Cs4Mn2PdF12 [I41/amd] by r²SCAN+U → E_form -2.8 eV per atom
WTe2 [R3m] by r²SCAN+rVV10 → E_form -0.1 eV per atom [lab value: WTe2 (Pmn21): formation enthalpy = -38 kJ/mol, or -0.131 eV/atom (single crystal, 298.15 K, fluorine combustion calorimetry)]
NaB4CN3 [Cmcm] by r²SCAN → E_form -1.0 eV per atom
Hf3N4 [R-3] by PBE → E_form -1.2 eV per atom
CeIrBe [P4/nmm] by r²SCAN → E_form -0.6 eV per atom
ThUCd6 [P-6m2] by PBE → E_form 0.0 eV per atom
Cs3Sb2Te3 [R3] by r²SCAN+rVV10 → E_form -0.8 eV per atom
LuYBr6 [Amm2] by r²SCAN+rVV10 → E_form -2.1 eV per atom
Li4SiO4 [P-43m] by HSE06 → E_form -2.3 eV per atom [lab value: Li4SiO4 (P21/m): formation enthalpy = -552.5 kcal/mol (298 K)]
As2O3 [C2] by r²SCAN+rVV10 → E_form -1.3 eV per atom [lab value: As2O3 (phase not stated): formation enthalpy = -157 kcal/mol (298 K)]
FeRhTe [F-43m] by r²SCAN → E_form -0.1 eV per atom
Na2AuTl [P63/mmc] by r²SCAN → E_form -0.3 eV per atom